DFT results

compound & space group & system & theory & remark & surface energy [J/m²] \\
\hline
(110)-oriented tetragonal AuCa₂Pt surface & P4/mmm & film 9.9 angstroms in thickness & r2SCAN+SOC & - & 0.77 \\
La5FeAg2 & Pbam & (010) surface, 6.1 Å film & HISS+SOC & doubtful: it includes the strain energy of another functional's geometry & 0.65 \\
WNi3 & P63/mmc & (0001) surface, 4.2 Å film & r2SCAN meta-GGA & - & 2.31 \\
(11-20)-oriented rhombohedral Cu₆Zn surface & R-3 & film 10.1 angstroms in thickness & BEEF-vdW & doubtful: it includes the strain energy of another functional's geometry & 1.43 \\
(110)-oriented tetragonal BeSb₂Si surface & I-42d & film 10.2 angstroms in thickness & r2SCAN meta-GGA & - & 0.83 \\
(11-20)-oriented trigonal BiCl₆CsPb surface & P312 & film 11.0 angstroms in thickness & PET-OMat-S (machine-learned potential) & - & 0.16 \\
(11-20)-oriented hexagonal CuSnZr surface & P6₃mc & film 4.4 angstroms in thickness & HSE06 hybrid DFT & doubtful: it includes the strain energy of another functional's geometry & 1.34 \\
BeCdSe2 & I-42d & (110) surface, 8.0 Å film & DFT-LDA & doubtful: it includes the strain energy of another functional's geometry & 0.65 \\
GaBiO4 & Cmmm & (100) surface, 9.9 Å film & MACE-MPA-0 (machine-learned potential) & - & 1.07 \\
(11-20)-oriented rhombohedral HfN₂Y surface & R-3m & film 9.8 angstroms in thickness & r2SCAN meta-GGA & - & 2.64 \\
(110)-oriented tetragonal CoFe₂Ni₂Pt surface & P4mm & film 3.6 angstroms in thickness & r2SCAN meta-GGA & doubtful: it includes the strain energy of another functional's geometry & 2.24 \\
(100)-oriented tetragonal CrPd₈ surface & I4/mmm & film 4.1 angstroms in thickness & DFT (PBEsol) & not the ground state & 2.07 \\
(010)-oriented monoclinic AgBi₂FS₃ surface & P2₁/m & film 5.9 angstroms in thickness & r2SCAN+D4 & doubtful: it includes the strain energy of another functional's geometry & 0.50 \\
(110)-oriented orthorhombic Sn₄Zn surface & Ccce & film 11.3 angstroms in thickness & DFT (PBEsol) & - & 0.46 \\
(110)-oriented monoclinic O₇Sr₂Ta₂ surface & C2/m & film 16.7 angstroms in thickness & r2SCAN+D3(BJ) & - & 0.75 \\
(110)-oriented tetragonal IrRu surface & I4₁/amd & film 9.4 angstroms in thickness & DFT-LDA & doubtful: it includes the strain energy of another functional's geometry & 3.85 \\